tetragonal BaCd₁₇Zn₁₈Se₃₆ in I4̄2m was studied in HSEsol, where its ΔEf equals -0.81 eV per atom.
Within vdW-DF-cx, W2As3S4 in P312 is found to have a ΔEf of -0.56 eV per atom.